When Ca2Mn2C3 (C2/m) is calculated with r2SCAN, the computed E$_g$ is 0.00 eV.
When monoclinic La$_3$Cu$_4$Ag$_2$ (C2/m, no. 12) is calculated with r2SCAN, the silver 4d occupation number per atom is 9.7 and the DOS-weighted average of E − E$_F$ over occupied Ag 4d states is -5.45 eV.
When monoclinic C$_7$H$_9$BrCuN (C2/c, no. 15) is calculated with HSE06, the computed lowest direct bandgap is 2.72 eV and the computed energy gap including spin-orbit interaction is 2.71 eV.
When tetragonal LaPt$_2$GaSi (P4/nmm, no. 129) is calculated with r2SCAN, the gallium 4s occupation number per atom is 1.1, the DOS-weighted average of E − E$_F$ over occupied Ga 4s states is -6.58 eV, the gallium 4p occupation number per atom is 2.1, the DOS-weighted average of E − E$_F$ over occupied Ga 4p states is -3.23 eV, the silicon 3p occupation number per atom is 2.8 and the DOS-weighted average of E − E$_F$ over occupied Si 3p states is -4.07 eV.
We ran r2SCAN on orthorhombic Cs$_4$Zn$_2$PbGe (Amm2, no. 38) and found that its computed smallest same-k valence-to-conduction gap with SOC is 0.60 eV.
When monoclinic ordered ScHf$_{1.5}$Zr$_{0.5}$ (C2/c, no. 15) is calculated with r2SCAN, the DOS at E$_F$ with SOC is 1.20 per eV per atom and the E$_{coh}$ with spin-orbit coupling is 5.23 eV/atom.
When Cu₂CeK₂S₄ (C2/m) is calculated with r2SCAN, the volume is 22.5 Å³/atom.
When orthorhombic ordered Ba$_{0.5}$Sr$_{0.5}$Si (Pmc2$_1$, no. 26) is calculated with r2SCAN, the Im ε$_{inter}$ at ħω = 3 eV is 14 and the Im ε$_{inter}$ at ħω = 5 eV is 6.4.
We ran r2SCAN on cubic Lu$_2$FeS$_4$ (Fd-3m, no. 227) and found that its electron density-of-states effective mass is 1.3 mₑ, its N$_C$ (300 K) is 3.7e+19 cm⁻³, its CB1–CB2 separation within the CBM spin channel is 0.12 eV, its hole effective mass is 2.3 mₑ, its hole DOS effective mass is 2.2 mₑ and its hole effective density of states (Nv) at 300 K is 7.9e+19 cm⁻³.
We ran r²SCAN+rVV10 on triclinic Ag$_5$HgCl$_{12}$ (P-1, no. 2) and found that its abs(m$_{spin}$) on Ag (SOC) is 0.38 μB.
We ran r2SCAN on trigonal TlAgTeF$_6$ (P3, no. 143) and found that its ΔE(VB1–VB2) is 0.03 eV.
When monoclinic CaTiVO$_5$ (C2/c, no. 15) is calculated with r²SCAN+U, the zz component of the Ca electric-field-gradient tensor in its principal axis system is 5.02 ×10²¹ V/m², the EFG asymmetry (Ca) is 0.23, the size of the Ca NMR quadrupolar coupling C$_Q$ is 4.95 MHz, the highest NQR transition frequency for Ca is 1.06 MHz, the zz component of the Ti electric-field-gradient tensor in its principal axis system is -7.26 ×10²¹ V/m² and the EFG asymmetry (Ti) is 0.18.